Task: estimate the SevenNet-0 (machine-learned potential) result for FeNi [Pm-3m, cubic] (remark: without LO-TO splitting).
Answer: highest zone-center phonon frequency 275 cm-1

Q: What does LDA give for SnCdTiTe4 [R3m]?
A: The net magnetic moment is 0.05 μB/atom.

Q: What does PBE0@PBE give for GeSi$_{9}$ [Imm2, orthorhombic]?
A: The calculated band gap is 1.65 eV.

Q: What does PBE+U give for BaY$_{2}$Ni$_{2}$O$_{7}$ [I4/mmm, tetragonal]?
A: The largest spin moment on one atom is 1.430 μB.

Task: estimate the PBE result for W2Co9Ni12B6 [Fm-3m].
Answer: largest spin moment on one atom 1.800 μB

Task: estimate the RPBE result for VHfCN [P4/mmm, tetragonal] (remark: doubtful).
Answer: net magnetic moment 0.31 μB/atom

Task: estimate the PBE result for GeSi2N4 [P21/m] (+2.4% uniaxial strain along [001], other dimensions held).
Answer: mean distance to the nearest neighbour 1.771 Å, shortest distance from Si to its first shell of neighbours 1.751 Å and longest distance from Si to its first shell of neighbours 1.774 Å

Task: estimate the r2SCAN result for WMo2CrN4 [P3m1].
Answer: density of states within about 0.2 eV of the Fermi level 0.484 states/eV per atom